First-principles data

When Pd3Nb6S16Br2 (P1) (middle dopant–dopant configuration) is calculated with rVV10 (remark: doubtful: the reference from which the result counts may be unsound), the pair association energy (negative favors association) is -0.206 eV.

We ran DFT-HSE06 on K3Cd3OCl8 (P1) (two dopants in close proximity) (remark: doubtful: it includes the strain energy of another functional's geometry) and found that its pair association energy (negative favors association) is 0.620 eV.